## Sc3PtGa2AlGe2 [Amm2]
r²SCAN results
states at the Fermi level per eV per atom of its element (Ge 4p): 0.15

## Mg$_2$Pd$_3$Bi$_2$ [#160]
r²SCAN results
states at the Fermi level per eV per atom of its element (Pd 4d): 0.25
states at the Fermi level per eV per atom of its element (Bi 6s): 0.035
states at the Fermi level per eV per atom of its element (Bi 6p): 0.64

## Mn$_2$Pt$_8$P [#123]
r²SCAN results
states at the Fermi level per eV per atom of its element (Mn 3d): 0.19
states at the Fermi level per eV per atom of its element (Pt 5d): 0.61
states at the Fermi level per eV per atom of its element (P 3p): 0.18

## AuZn$_3$ [#223]
r²SCAN results
states at the Fermi level per eV per atom of its element (Au 5d): 0.046
states at the Fermi level per eV per atom of its element (Zn 3d): 0.005

## Ba3Cu11 [Immm]
r²SCAN results
states at the Fermi level per eV per atom of its element (Ba 5d): 0.65
states at the Fermi level per eV per atom of its element (Cu 3d): 0.087

## SrPd6Al12 [R-3m]
r²SCAN results
states at the Fermi level per eV per atom of its element (Sr 4d): 0.13
states at the Fermi level per eV per atom of its element (Pd 4d): 0.083
states at the Fermi level per eV per atom of its element (Al 3p): 0.18

## NdCr$_4$Al$_8$ [#139]
r²SCAN results
states at the Fermi level per eV per atom of its element (Nd 5d): 0.41
states at the Fermi level per eV per atom of its element (Cr 3d): 0.38
states at the Fermi level per eV per atom of its element (Al 3p): 0.13

## Ba$_2$Mg$_6$Ga$_3$ [#189]
r²SCAN results
states at the Fermi level per eV per atom of its element (Ba 5d): 0.83
states at the Fermi level per eV per atom of its element (Ga 4s): 0.022
states at the Fermi level per eV per atom of its element (Ga 4p): 1.23

## BaCu$_2$P$_2$ [#139]
r²SCAN results
states at the Fermi level per eV per atom of its element (Ba 5d): 0.15
states at the Fermi level per eV per atom of its element (Cu 3d): 0.056
states at the Fermi level per eV per atom of its element (P 3p): 0.14

## Ti$_4$CO [#109]
r²SCAN results
states at the Fermi level per eV per atom of its element (Ti 3d): 0.48
states at the Fermi level per eV per atom of its element (C 2p): 0.047
states at the Fermi level per eV per atom of its element (O 2p): 0.024

## SrPd$_2$Sb [#166]
r²SCAN results
states at the Fermi level per eV per atom of its element (Sr 4d): 0.26
states at the Fermi level per eV per atom of its element (Pd 4d): 0.35
states at the Fermi level per eV per atom of its element (Sb 5s): 0.030
states at the Fermi level per eV per atom of its element (Sb 5p): 0.61

## Y$_2$RuSi$_2$ [#127]
r²SCAN results
states at the Fermi level per eV per atom of its element (Y 4d): 0.50
states at the Fermi level per eV per atom of its element (Ru 4d): 0.76
states at the Fermi level per eV per atom of its element (Si 3p): 0.14